Computed values

- Ta2SiGe (space group Pmm2), +0.5% uniaxial strain along [010]: PBEsol density of states within about 0.2 eV of the Fermi level 0.358 states/eV per atom, mean Fermi velocity 6.990 10⁵ m/s, energy relative to the unstrained cell 0.223 meV/atom, uniaxial stress, positive in tension 0.895 GPa
- potassium magnesium arsenide KMgAs (space group P4/nmm), (100) in-plane biaxial strain of -3%: PBE volume 26.2 Å³/atom
- Ga4Al2P3As3 (space group P3m1): GFN1-xTB (tight binding) (remark: without LO-TO splitting) highest zone-center phonon frequency 376 cm-1
- Hf2Ta3MoC6 (space group Cm): PBE formation energy -0.65 eV/atom
- ordered Si0.75Sn0.25 (space group P-4m2), (001)-plane biaxial strain: +1.6%, cell clamped out of plane: PBE mean distance to the nearest neighbour 2.483 Å, shortest distance from Sn to its first shell of neighbours 2.605 Å, longest distance from Sn to its first shell of neighbours 2.605 Å
- CoNi3Si8 (space group Pm-3m), -1% biaxial strain in the (111) plane: PBE (remark: doubtful) density of states within about 0.4 eV of the Fermi level 0.182 states/eV per atom
- ordered Mg0.5Zn0.5F2 (space group I4_1/amd), at a pressure of 7.5 GPa: PBE volume 10.0 Å³/atom
- dilithium cuprate (space group C2/c), under uniaxial strain of -0.5% in the [100] direction: LDA energy relative to the unstrained cell 0.154 meV/atom
- ZnAl2Se2Te2 (space group C2): SevenNet-l3i5 (machine-learned potential) volume 28.5 Å³/atom
- scandium indium oxide ScInO3 (space group R32), (0001) in-plane biaxial strain of +2%: mBJ hole mass (harmonic mean over directions) 1.792 m_e
- TiKSSe (space group Pmm2): PET-OMat-S (machine-learned potential) (remark: without LO-TO splitting) highest zone-center phonon frequency 316 cm-1
- β-Sn3N4 (space group P63/m): PBE (remark: without LO-TO splitting) highest zone-center phonon frequency 729 cm-1